Calculated properties

Ce2HfVN5 (Cmc21) by r2SCAN -> ΔH_f -1.62 eV/atom
Mg2Pd4BiSb (R-3m) by r2SCAN -> ΔH_f -0.52 eV/atom
C8H14N2O5 (Cc) by r²SCAN+rVV10 -> ΔH_f -0.52 eV/atom
KLaIn2Br6 (R3) by r²SCAN+rVV10 -> ΔH_f -1.55 eV/atom